Calculated properties

* reaction Ir(EtCp)(cod)* → Ir(cod)* + (EtCp)* on Ir(211) precovered with 7.7 NH per nm², 1.82 nm² cell, cod: 1,5-cyclooctadiene: rev-vdW-DF2 (remark: this method missed its lab check on clean surfaces' barriers; an adsorbed state may be short-lived; the saddle has no imaginary mode on a rigid slab; DFT didn't follow the whole path) activation barrier from the adsorbed reactant 1.17 eV
* the reaction SiFI3* → SiFI2* + I* on Co/Si-terminated CoSi2(110): harmonic transition-state theory on r2SCAN+rVV10//rev-vdW-DF2 (remark: the same calculation in rev-vdW-DF2 missed its lab check on barriers) log10 of the forward rate constant in s⁻¹ (200 °C) 10.0, log10 of the forward rate constant in s⁻¹ (300 °C) 10.5, log10 of the forward rate constant in s⁻¹ (400 °C) 10.9, log10 of the backward rate constant in s⁻¹ (300 °C, per site at unit coverages) -4.7, log10 of the reaction probability per collision from the gas (300 °C) 0.0
* w-AlN, C<sub>N</sub>-S<sub>N</sub> complex, charge 0, Cs symmetry, atom: the defect's C, with 4 Al as neighbours: RPBE at r2SCAN's lattice single-atom (Einstein) wavenumber (stiffest axis, with all other atoms held) 776 cm-1
* wurtzite GaN (P6<sub>3</sub>mc, #186), Mg<sub>Ga</sub>-Sc<sub>Ga</sub> complex, charge -1, atom: Sc with 4 N at 2.03 to 2.07 Å, part of the defect: r²SCAN Bader charge of Sc (ground state) 1.86 e
* N on O's site near the interface of amorphous Al2O3 on amorphous InGaZnO4, 6.5 Å into the amorphous InGaZnO4 from interface 1: r²SCAN (remark: one site in one model; a metastable level in HSE06; the glass itself may hold the carrier; includes a wider rearrangement of the stack; its depth differs with its charge; the same calculation in HSE06 missed its lab check) transition level above valence band of amorphous InGaZnO4 (+4/+3) 0.22 eV
* alpha-Al<sub>2</sub>O<sub>3</sub>, Hg<sub>Al</sub> center, net spin moment: 1 μB for charge +2, 2 μB for charge +1: HISS (remark: the carrier changes its orbital on the way; such barriers missed their lab check, and real ones can be far lower) Marcus capture barrier (hole capture at charge +1) 0.05 eV
* a-Ga<sub>2</sub>O<sub>3</sub>, Ga atom (bonded to 4 O; 3.67 Å from the defect) at interstitial H (charge +1; as a hydroxyl; nearest metals Ga at 2.3 Å, Ga at 2.6 Å, Ga at 2.7 Å, Ga at 2.7 Å and Ga at 2.9 Å): r²SCAN (remark: such values missed their lab check; a learned potential made the glass; the sign means little, as η is near 1) quadrupole coupling C_Q of ⁷¹Ga -20.3 MHz, field-gradient asymmetry η 1
* TiN(001)/m-HfO<sub>2</sub>(010)/TiN(001) stack, Ti vacancy (4.2 Å into the electrode from the electrode's outer plane; nearest its centre are N at 2.1 Å, N at 2.1 Å and N at 2.2 Å) in a stack: PBEsol on r2SCAN geometries (remark: atoms' shifts narrowly missed their lab check; one small model of the interface; the stack has a lower, rebuilt form) initial-state N 1s binding-energy shift caused by the defect (mean over 2 atoms 2.1 Å from the defect's centre) -0.46 eV, initial-state N 1s binding-energy shift caused by the defect (mean over 4 atoms 2.2 Å from the defect's centre) -0.50 eV, initial-state Ti 2p binding-energy shift caused by the defect (mean over 2 atoms 2.8 Å from the defect's centre) 0.04 eV, initial-state Ti 2p binding-energy shift caused by the defect (mean over 5 atoms 2.9 Å from the defect's centre, the lower in value of 2 sorts there) 0.05 eV, initial-state Ti 2p binding-energy shift caused by the defect (mean over 3 atoms 2.9 Å from the defect's centre, the higher in value of 2 sorts there) 0.08 eV, initial-state Ti 2p binding-energy shift caused by the defect (one atom 3.0 Å from the defect's centre) 0.03 eV
* MoC (P-6m2, #187), Be diffusion by exchange with a vacancy, substitutional on the Mo site, paired with V_Mo: PBEsol on r2SCAN geometries (remark: not checked against measurements) solute-vacancy binding energy (positive if they attract) 0.28 eV
* elementary step MoO<sub>2</sub>Br<sub>2</sub>* → MoOBr<sub>2</sub>* + O* on Si-terminated MoSi<sub>2</sub>(112) (tetragonal phase) at an initial O* coverage of 12.1 nm⁻², simulation cell of 1.24 nm² in the surface plane: optB88-vdW//rev-vdW-DF2 (remark: the same calculation in rev-vdW-DF2 missed its lab check on clean surfaces' barriers; the layer has a lower arrangement that the search missed; the surface itself rearranges; may include a further rebuilding of the surface; only an estimate, as no saddle converged; it binds differently on the clean surface) energy of the transition state less that on the clean surface, both relative to the gas 1.65 eV
* thermal ABC-type ALD of Mo<sub>3</sub>Si (A = Mo(C<sub>6</sub>H<sub>6</sub>)<sub>2</sub>, B = SiH<sub>4</sub>, C = H<sub>2</sub>) on Si-terminated Mo<sub>3</sub>Si(110), doses: 10 Pa for 2 s then 100 Pa for 10 s then 100 Pa for 10 s, with 5 s purges: a mean-field microkinetic model on r2SCAN+rVV10//rev-vdW-DF2 (worse than guessing on published processes) (remark: this model missed its lab check; the model has no sink for the precursor's carbon, so any that stays limits growth; no growth of Mo3Si; that may be false, as this functional puts deposition too far uphill; the lack of growth may be false, as a ligand can't leave in the model) net Mo growth per cycle (100 °C) 0.00 atoms/nm², net Si growth per cycle (100 °C) 0.00 atoms/nm²
* gas-phase dissociative ionization e⁻ + Si(tBu)Cl3 → Si(tBu)Cl2 + Cl⁺ + 2 e⁻: CCSD(T)//ωB97X-D3(BJ) (remark: not checked against measurements) thermochemical threshold energy at 0 K 17.70 eV
* ordered Ga<sub>0.125</sub>Al<sub>0.875</sub>N (Cm, #8), Ir<sub>Al</sub> center, ordered compound, not a random alloy, Wyckoff site 4b, 4 × N at d<sub>avg</sub> = 1.89 Å: DD-RSH-CAM distance from the Ir atom to its nearest neighbour, N (charge +2) 1.90 Å, displacement of the Ir atom from the lattice site (charge +2) 0.14 Å, distance from the Ir atom to its nearest neighbour, N (charge +1) 1.98 Å, displacement of the Ir atom from the lattice site (charge +1) 0.17 Å, distance from the Ir atom to its nearest neighbour, N (charge 0) 2.03 Å, displacement of the Ir atom from the lattice site (charge 0) 0.11 Å
* gaseous NiCl2(NCMe), name: (acetonitrile)dichloronickel: PBE0-D3(BJ)//ωB97X-D3(BJ) (remark: not checked against measurements; the ion may have a lower form) adiabatic electron affinity (the anion is in loosely held pieces) 2.38 eV
* Ni<sub>2</sub>Si (Pnma, #62), Al<sub>Si</sub> center: PBEsol on r2SCAN geometries (remark: not checked against measurements) solution energy (against bulk Al and bulk Si) 0.16 eV
* MoS<sub>2</sub>, 6 layers, stacked AbA BcB CaC BcB CaC AbA, bottom-up stacking notation, uppercase anions: HSE06 on r2SCAN+rVV10 geometries (remark: not checked against measurements) share of the valence band maximum on layer 6 from the bottom 6 %, conduction band minimum relative to the vacuum above (at K) -4.367 eV, share of the conduction band minimum on layer 1 from the bottom 100 %, share of the conduction band minimum on layer 2 from the bottom 0.00 %, share of the conduction band minimum on layer 3 from the bottom 0.00 %, share of the conduction band minimum on layer 4 from the bottom 0.00 %